- Al₃C₅Ti₃ (#194): r²SCAN heat of formation -0.59 eV atom⁻¹